{"formula": "Y3InS", "sg": "Pnma", "case": "(103) surface", "xc": "DFT-r2SCAN", "ΔE_ads of undissociated H2 at the r²SCAN level [eV]": -0.21}
{"formula": "orthorhombic Ca2TaN3", "sg": "Cmc2_1, orthorhombic", "case": "(100) slab", "xc": "DFT-r2SCAN", "ΔE_ads of undissociated H2 at the r²SCAN level [eV]": -0.11}
{"formula": "orthorhombic ruthenium monophosphide", "sg": "Pnma, orthorhombic", "case": "(011) slab", "xc": "DFT-r2SCAN", "ΔE_ads of undissociated H2 at the r²SCAN level [eV]": -0.23}
{"formula": "ZnAl2SnAs4", "sg": "I-42m", "case": "(102) surface", "xc": "DFT-r2SCAN", "ΔE_ads of undissociated H2 at the r²SCAN level [eV]": -0.06}
{"formula": "orthorhombic Y3GaO6", "sg": "Cmc2_1, orthorhombic", "case": "(110) slab", "xc": "DFT-r2SCAN", "ΔE_ads of undissociated H2 at the r²SCAN level [eV]": -0.13}
{"formula": "CuNbO3", "sg": "C2/m", "case": "(110) surface", "xc": "DFT-r2SCAN", "ΔE_ads of undissociated H2 at the r²SCAN level [eV]": -0.07}
{"formula": "trigonal BaMnO2", "sg": "P3_121, trigonal", "case": "(01-12) slab", "xc": "DFT-r2SCAN", "ΔE_ads of undissociated H2 at the r²SCAN level [eV]": -0.09}
{"formula": "hexagonal Pd6Ge2Bi", "sg": "P-62m, hexagonal", "case": "(10-11) slab", "xc": "DFT-r2SCAN", "ΔE_ads of undissociated H2 at the r²SCAN level [eV]": -0.38}
{"formula": "orthorhombic Y3Pd3Ga8", "sg": "Immm, orthorhombic", "case": "(001) slab", "xc": "DFT-r2SCAN", "ΔE_ads of undissociated H2 at the r²SCAN level [eV]": -0.19}
{"formula": "cubic Mg3Cu2", "sg": "P4_132, cubic", "case": "(310) slab", "xc": "DFT-r2SCAN", "ΔE_ads of undissociated H2 at the r²SCAN level [eV]": -0.15}
{"formula": "trigonal WNi6Sn", "sg": "P-3m1, trigonal", "case": "(0001) slab", "xc": "DFT-r2SCAN", "ΔE_ads of undissociated H2 at the r²SCAN level [eV]": -0.13}
{"formula": "monoclinic Nb5SbSe3", "sg": "Cm, monoclinic", "case": "(10-1) slab", "xc": "DFT-r2SCAN", "ΔE_ads of undissociated H2 at the r²SCAN level [eV]": -0.36}
{"formula": "tetragonal MgTaNbO6", "sg": "P-42_1m, tetragonal", "case": "(100) slab", "xc": "DFT-r2SCAN", "ΔE_ads of undissociated H2 at the r²SCAN level [eV]": -0.14}
{"formula": "monoclinic Sr3VO4N", "sg": "P2_1/c, monoclinic", "case": "(011) slab", "xc": "DFT-r2SCAN", "ΔE_ads of undissociated H2 at the r²SCAN level [eV]": -0.14}
{"formula": "hexagonal Ni2SnSb", "sg": "P-6m2, hexagonal", "case": "(11-22) slab", "xc": "DFT-r2SCAN", "ΔE_ads of undissociated H2 at the r²SCAN level [eV]": -0.26}
{"formula": "monoclinic Ag2CdSnTe3S", "sg": "Cm, monoclinic", "case": "(010) slab", "xc": "DFT-r2SCAN", "ΔE_ads of undissociated H2 at the r²SCAN level [eV]": -0.07}